Simulation summary

o-HfO2 [Pca21, no. 29], tungsten on the hafnium site, total spin moment of 1 μB in the +1 charge state and 2 μB in the 0 charge state by r²SCAN (remark: such barriers missed their lab check, and real ones can be far lower) -> classical electron trapping barrier from configuration-coordinate potential energy curves, defect charge +1 before capture 0.55 eV, Marcus activation energy for electron capture by the defect in charge state +1 0.50 eV, E_b (Marcus), hole capture, q = 0 0.99 eV
zinc-blende GaP [F-43m], interstitial Ga, net spin 1 μB at charge +2 and 0 μB at charge +1, in a metastable form at charge +1 by DD-r2SCAN (remark: such barriers missed their lab check, and real ones can be far lower) -> E_b,p (classical, CC diagram, q = +1 before capture) 0.57 eV, E_b (Marcus), hole capture, q = +1 0.67 eV
β-Ga2O3, defect pair of calcium on the gallium site and a gallium vacancy, on the 4-fold O-coordinated Ga site (mean Ga–O 1.84 Å) and the 6-fold O-coordinated Ga site (mean Ga–O 2.00 Å), magnetic moment 2 μB in the +2 charge state and 1 μB in the +1 state, metastable configuration for charges +2 and +1 by DD-r2SCAN (remark: one charge is never the lowest (negative U); the same atoms are lower as another defect; may be a broken-symmetry spin state; the host also self-traps holes; from an extrapolated curve; such barriers missed their lab check, and real ones can be far lower) -> E_b,p (classical, CC diagram, q = +1 before capture) 0.03 eV, E_b (Marcus), hole capture, q = +1 0.04 eV
monoclinic ZrO2 [P21/c], Cd on Zr's site, net spin 0 μB at charge 0 and 1 μB at charge -1 by DD-r2SCAN (remark: a lower electronic state was found; one charge is never the lowest (negative U); one vibration describes it poorly; the host also self-traps holes; such barriers missed their lab check, and real ones can be far lower) -> E_b,p (classical, CC diagram, q = -1 before capture) 0.24 eV
monoclinic InGaZnO4 [P2/m, no. 10], defect pair of magnesium on the zinc site and nitrogen on the oxygen site, cations ordered, O site, first shell of 2 Ga + 2 Zn with mean distance 1.99 Å, m_tot = 2 μB at q = +3 and 1 μB at q = +2, metastable (not lowest-energy) state at q = +3 by r²SCAN (remark: one charge is never the lowest (negative U); the pair isn't bound at some charges; one charge would lose its carrier to a band; from an extrapolated curve; such barriers missed their lab check, and real ones can be far lower) -> classical electron trapping barrier from configuration-coordinate potential energy curves, defect charge +3 before capture 0.06 eV, Marcus activation energy for electron capture by the defect in charge state +3 0.10 eV, E_b (Marcus), hole capture, q = +2 0.38 eV
4H-SiC [P63mc], As on Si's site next to interstitial H, on the quasi-cubic site of Si, net spin 1 μB at charge +1 and 0 μB at charge 0, in a metastable form at charge +1 by r²SCAN (remark: one charge is never the lowest (negative U); such barriers missed their lab check, and real ones can be far lower) -> classical electron trapping barrier from configuration-coordinate potential energy curves, defect charge +1 before capture 1.34 eV, Marcus activation energy for electron capture by the defect in charge state +1 1.49 eV, E_b,p (classical, CC diagram, q = 0 before capture) 0.02 eV, E_b (Marcus), hole capture, q = 0 0.02 eV
hexagonal La2O3, antimony on the lanthanum site, net spin moment: 0 μB for charge +2, 1 μB for charge +1, metastable defect configuration for charge +1 by HSE06 (remark: one charge is never the lowest (negative U); one vibration describes it poorly; from an extrapolated curve; such barriers missed their lab check, and real ones can be far lower) -> classical electron trapping barrier from configuration-coordinate potential energy curves, defect charge +2 before capture 0.06 eV
β-Si3N4 [P63/m], B on Si's site next to a vacancy of N, on the N site with 3 Si neighbours at a mean 1.73 Å, net spin 1 μB at charge -1 and 0 μB at charge -2 by HISS (remark: one charge is never the lowest (negative U); the pair isn't bound at some charges; one vibration describes it poorly; such barriers missed their lab check, and real ones can be far lower) -> classical electron trapping barrier from configuration-coordinate potential energy curves, defect charge -1 before capture 0.28 eV, Marcus activation energy for electron capture by the defect in charge state -1 0.05 eV, E_b (Marcus), hole capture, q = -2 1.15 eV